{"formula": "amorphous InGaZnO_x (In/Ga/Zn molar ratio 3/1/1)", "case": "O atom (bonded to 3 In and 1 Zn at 1.96 to 2.24 Å), defect-free, quenched sample 7", "xc": "r2SCAN", "remark": "such values missed their lab check; a learned potential made the glass", "electric quadrupole coupling constant C_Q of the O-17 nucleus [MHz]": -1.93, "quadrupolar asymmetry parameter η_Q": 0.77}
{"formula": "amorphous InGaZnO_x (In/Ga/Zn molar ratio 1/1/2)", "case": "O atom (bonded to 2 In and 2 Zn at 1.90 to 2.34 Å), defect-free, quenched sample 7", "xc": "HSE06 on r²SCAN geometries", "remark": "such values missed their lab check; a learned potential made the glass", "electric quadrupole coupling constant C_Q of the O-17 nucleus [MHz]": 2.75}
{"formula": "amorphous InGaZnO_x (In/Ga/Zn molar ratio 2/3/1)", "case": "O atom (bonded to 2 Ga and 1 Zn; 3.08 Å from the defect) at interstitial H (charge -1; as H on metal; nearest metals In at 1.7 Å, Zn at 2.7 Å, Zn at 2.9 Å, Ga at 3.3 Å and Ga at 3.8 Å)", "xc": "HSE06 on r²SCAN geometries", "remark": "such values missed their lab check; a learned potential made the glass; usually not the lowest form at this charge; includes a lasting rearrangement of the glass", "electric quadrupole coupling constant C_Q of the O-17 nucleus [MHz]": 5.67}
{"formula": "amorphous In-Ga oxide (In:Ga = 1:2)", "case": "O atom (bonded to 2 In and 2 Ga; to 2 In and 1 Ga without the defect; 3.77 Å from the defect) at an O vacancy (charge +2; the missing O was bonded to 3 In and 1 Ga; nearest metals In at 2.3 Å, In at 2.3 Å, Ga at 2.5 Å, In at 2.9 Å and Ga at 3.6 Å)", "xc": "r2SCAN", "remark": "such values missed their lab check; a learned potential made the glass; includes a lasting rearrangement of the glass", "electric quadrupole coupling constant C_Q of the O-17 nucleus [MHz]": 3.04, "quadrupolar asymmetry parameter η_Q": 0.69}
{"formula": "amorphous In-Ga-Zn oxide (In:Ga:Zn = 1:4:1)", "case": "O atom (bonded to 1 In, 1 Ga and 1 Zn at 1.84 to 2.07 Å), defect-free, quenched sample 6", "xc": "r2SCAN", "remark": "such values missed their lab check; a learned potential made the glass; the sign means little, as η is near 1", "electric quadrupole coupling constant C_Q of the O-17 nucleus [MHz]": 5.65, "quadrupolar asymmetry parameter η_Q": 0.94}
{"formula": "amorphous In-Zn-O with In:Zn = 1:3", "case": "O atom (bonded to 2 In and 1 Zn; 3.86 Å from the defect) at an O vacancy (charge +2; the missing O was bonded to 1 In and 3 Zn; nearest metals Zn at 2.3 Å, Zn at 2.3 Å, Zn at 2.5 Å, In at 2.5 Å and Zn at 3.1 Å)", "xc": "HSE06 on r²SCAN geometries", "remark": "such values missed their lab check; a learned potential made the glass; includes a lasting rearrangement of the glass", "electric quadrupole coupling constant C_Q of the O-17 nucleus [MHz]": 5.78}
{"formula": "amorphous InGaZnO_x (In/Ga/Zn molar ratio 1/3/6)", "case": "O atom (bonded to 2 Ga and 1 Zn at 1.84 to 1.93 Å), defect-free, quenched sample 7", "xc": "HSE06 on r²SCAN geometries", "remark": "such values missed their lab check; a learned potential made the glass", "electric quadrupole coupling constant C_Q of the O-17 nucleus [MHz]": 6.17}
{"formula": "amorphous In-Zn-O with In:Zn = 1:2", "case": "O atom (bonded to 1 In and 3 Zn; 3.79 Å from the defect) at interstitial H (charge -1; as H on metal; nearest metals In at 1.8 Å, Zn at 1.9 Å, Zn at 2.1 Å, In at 2.9 Å and In at 2.9 Å)", "xc": "r2SCAN", "remark": "such values missed their lab check; a learned potential made the glass; usually not the lowest form at this charge", "electric quadrupole coupling constant C_Q of the O-17 nucleus [MHz]": -2.78, "quadrupolar asymmetry parameter η_Q": 0.30}
{"formula": "amorphous In-Ga-O with In:Ga = 2:1", "case": "O atom (bonded to 3 In and 1 Ga at 1.89 to 2.46 Å), defect-free, quenched sample 4", "xc": "r2SCAN", "remark": "such values missed their lab check; a learned potential made the glass", "electric quadrupole coupling constant C_Q of the O-17 nucleus [MHz]": 2.94, "quadrupolar asymmetry parameter η_Q": 0.26}
{"formula": "amorphous Ga-Zn oxide (Ga:Zn = 2:1)", "case": "O atom (bonded to 3 Ga and 1 Zn; 3.70 Å from the defect) at an O vacancy (charge 0; the missing O was bonded to 2 Ga and 1 Zn; nearest metals Zn at 1.5 Å, Ga at 1.6 Å, Ga at 1.8 Å, Ga at 3.1 Å and Ga at 3.3 Å)", "xc": "r2SCAN", "remark": "such values missed their lab check; a learned potential made the glass", "electric quadrupole coupling constant C_Q of the O-17 nucleus [MHz]": 2.22, "quadrupolar asymmetry parameter η_Q": 0.74}
{"formula": "amorphous Ga-Zn-O with Ga:Zn = 1:1", "case": "O atom (bonded to 1 Ga and 2 Zn; 2.62 Å from the defect) at interstitial H (charge -1; as H on metal; nearest metals Zn at 1.7 Å, Zn at 1.7 Å, Zn at 2.8 Å, Zn at 3.1 Å and Ga at 3.2 Å)", "xc": "r2SCAN", "remark": "such values missed their lab check; a learned potential made the glass; usually not the lowest form at this charge; the sign means little, as η is near 1", "electric quadrupole coupling constant C_Q of the O-17 nucleus [MHz]": 4.55, "quadrupolar asymmetry parameter η_Q": 0.92}
{"formula": "amorphous In-Zn oxide (In:Zn = 1:5)", "case": "O atom (bonded to 1 In and 3 Zn at 2.01 to 2.13 Å), defect-free, quenched sample 4", "xc": "HSE06 on r²SCAN geometries", "remark": "such values missed their lab check; a learned potential made the glass", "electric quadrupole coupling constant C_Q of the O-17 nucleus [MHz]": -3.74}